Calculated properties

According to r2SCAN shifted to the HSE06 gap, trigonal Ca3YbN2I2 (No. 156) has a refractive index extrapolated to infinite wavelength of 2.39, an ion-clamped dielectric constant of 5.72, an index of refraction at 589 nm of 2.50, a birefringence Δn at long wavelengths of 0.013, a birefringence at 589 nm of 0.375 and an E_onset (direct absorption, α = 1/μm) of 1.80 eV.